First-principles data

r²SCAN+U gives Ba2CuMn(P2O7)2 [P1] an elastic constant C$_{44}$ of 29.5 GPa, an elastic constant C$_{55}$ of 24.7 GPa, an elastic constant C$_{66}$ of 20.9 GPa, an elastic constant C$_{14}$ of -2.7 GPa, an elastic constant C$_{15}$ of 0.6 GPa and an elastic constant C$_{16}$ of 8.7 GPa.

r²SCAN shifted to the HSE06 gap with spin–orbit coupling gives rhombohedral H2 I2 Th1 [R-3m, rhombohedral] a n$_{o}$(589 nm) of 2.59 and a refractive index n$_{c}$ at 589 nm of 2.57.

r2SCAN gives Y5Tl4In [P4/mmm] a nearest-neighbour bond length d(Y–In) of 3.26 Å and a nearest-neighbour bond length d(Y–Tl) of 3.27 Å.

r2SCAN gives Zr$_{4}$PtCu$_{3}$ [Pmm2, orthorhombic] a DOS(E$_{F}$) (with SOC) of 0.73 per eV per atom and a cohesive energy with SOC of 5.29 eV per atom.